First-principles data

compound, symmetry, theory, result
LiU2PuS4, P2/m, r2SCAN meta-GGA, density of states at the Fermi level with spin-orbit coupling 0.72 per eV per atom
HfZn2Ge, P4/mmm, r2SCAN meta-GGA, density of states at the Fermi level with spin-orbit coupling 0.33 per eV per atom
Rb3BiU3Se8, R-3m, r2SCAN+rVV10, density of states at the Fermi level with spin-orbit coupling 0.26 per eV per atom
Pt8In2Bi, P4/mmm, r2SCAN meta-GGA, density of states at the Fermi level with spin-orbit coupling 0.41 per eV per atom
NbPd2Pt5, I4/mmm, r2SCAN meta-GGA, density of states at the Fermi level with spin-orbit coupling 0.96 per eV per atom
Sc6Co2Sn, Immm, r2SCAN meta-GGA, density of states at the Fermi level with spin-orbit coupling 0.55 per eV per atom
Hf4NiRu3, Pmmm, r2SCAN meta-GGA, density of states at the Fermi level with spin-orbit coupling 0.29 per eV per atom; E_coh (SOC) 6.60 eV atom⁻¹
CoIr2Ga3, P4/mmm, r2SCAN meta-GGA, density of states at the Fermi level with spin-orbit coupling 0.25 per eV per atom
SrAg3Sn, Cm, r2SCAN meta-GGA, density of states at the Fermi level with spin-orbit coupling 0.36 per eV per atom
La2Au6In, P-3m1, r2SCAN meta-GGA, density of states at the Fermi level with spin-orbit coupling 0.46 per eV per atom
ThTl, Pbcm, r2SCAN meta-GGA, density of states at the Fermi level with spin-orbit coupling 0.79 per eV per atom
TaFe3Ni12, P4/mmm, r2SCAN meta-GGA, density of states at the Fermi level with spin-orbit coupling 0.55 per eV per atom; E_coh (SOC) 4.92 eV atom⁻¹
Ca2Au3Zn4Ga, P-4m2, r2SCAN meta-GGA, density of states at the Fermi level with spin-orbit coupling 0.44 per eV per atom
Ba6Pt2Au, P-31m, r2SCAN+rVV10, density of states at the Fermi level with spin-orbit coupling 0.62 per eV per atom
LaPdAuSn, P63mc, r2SCAN meta-GGA, density of states at the Fermi level with spin-orbit coupling 0.80 per eV per atom
AgAm5S8, I-4, r2SCAN meta-GGA, density of states at the Fermi level with spin-orbit coupling 0.98 per eV per atom